Calculated properties

The reaction SiH3CH3(g) → SiH2CH3* + H* (dissociative adsorption; SiH2CH3 goes to the Ge atom and H to the Si atom) at neighbouring atoms of two dimers in one row (bare Si and bare Ge) on bare Si(001)-2×1 surface (2.36 nm² cell) was studied in transition-state theory on HSE06-D3(BJ)//r²SCAN+rVV10 (remark: r2SCAN+rVV10 missed its lab check on barriers; a state with two lone dangling bonds may have a lower, spin-polarized form), where its log10 of the rate in s⁻¹ per unoccupied site for gas-phase reactant at 1 Torr crossing the barrier at 400 °C equals 1.9, its log10 of the rate in s⁻¹ per unoccupied site for gas-phase reactant at 1 Torr crossing the barrier at 600 °C equals 2.0, its log10 of the rate in s⁻¹ per unoccupied site for gas-phase reactant at 1 Torr crossing the barrier at 800 °C equals 2.0, its log10 of the rate in s⁻¹ per unoccupied site for gas-phase reactant at 1 Torr crossing the barrier at 1000 °C equals 2.1, its log₁₀ of the first-order rate constant for reaction from the adsorbed state, in s⁻¹, at 400 °C equals 7.7 and its log₁₀ of the first-order rate constant for reaction from the adsorbed state, in s⁻¹, at 600 °C equals 8.7.
Within transition-state theory on RPBE//r²SCAN+rVV10, the reaction SiH2Cl2(g) → SiH2Cl* + Cl* (dissociative adsorption) at two neighbouring atoms of a step's edge (bare Si and bare Si) on H-covered Si(001)-(2×1) with unrebonded SB step edges, apart from the reacting sites (4.73 nm² cell) (remark: r2SCAN+rVV10 missed its lab check on barriers; a spin crossing wasn't calculated) is found to have a log10 of the rate in s⁻¹ per unoccupied site for gas-phase reactant at 1 Torr crossing the barrier at 400 °C of -4.0, a log10 of the rate in s⁻¹ per unoccupied site for gas-phase reactant at 1 Torr crossing the barrier at 600 °C of -2.7, a log10 of the rate in s⁻¹ per unoccupied site for gas-phase reactant at 1 Torr crossing the barrier at 800 °C of -1.9 and a log10 of the rate in s⁻¹ per unoccupied site for gas-phase reactant at 1 Torr crossing the barrier at 1000 °C of -1.3.
Within transition-state theory on RPBE//r²SCAN+rVV10, the etch step (*O)3SiF + HCl(g) → (*O)2SiClF + *OH (HCl breaking the Si-O back bond) on amorphous SiO2 with a free OH density of 1.4 nm⁻² (at the Si that starts bonded to F at 1.58, O at 1.62, O at 1.64 and O at 1.66 Å, whose 1.66 Å bond breaks, 1.45 nm² cell) (remark: r2SCAN+rVV10 missed its lab check on barriers; one patch of a glass that a learned potential made; one site of one small amorphous model; the surface is metastable, as it has a lower form) is found to have a log10 of the forward rate per vacant site (s⁻¹) from the gas at a reactant partial pressure of 1 Torr and 25 °C of -20.9, a log10 of the forward rate per vacant site (s⁻¹) from the gas at a reactant partial pressure of 1 Torr and 250 °C of -10.9 and a log10 of the forward rate per vacant site (s⁻¹) from the gas at a reactant partial pressure of 1 Torr and 600 °C of -5.6.
Within transition-state theory on HSE06-D3(BJ)//r²SCAN+rVV10, the etch step (*N)Si(OH)3 + HF(g) → *NH + SiF(OH)3(g) (HF breaking the last Si-N back bond; once the site has reacted with 2 H2O) on β-Si3N4(0001) with 6.0 NH2 and 6.0 NH per nm² (1.50 nm² cell) (remark: r2SCAN+rVV10 missed its lab check on barriers; a higher saddle may lie on the way; a lower path may exist) is found to have a base-10 logarithm of the forward rate per unoccupied site in s⁻¹, from the gas at 1 Torr, 250 °C of -3.7, a base-10 logarithm of the forward rate per unoccupied site in s⁻¹, from the gas at 1 Torr, 600 °C of -1.2, a log10 of the first-order rate constant in s⁻¹ for reaction of the adsorbed reactant at 25 °C of -12.1, a log10 of the first-order rate constant in s⁻¹ for reaction of the adsorbed reactant at 250 °C of -1.3 and a log10 of the first-order rate constant in s⁻¹ for reaction of the adsorbed reactant at 600 °C of 4.4.